[HSE06] CdCa2Sb2 (Pnma, No. 62), (010)-oriented surface, t_film = 9.2 Å: E_vac − E_VBM = 4.26 eV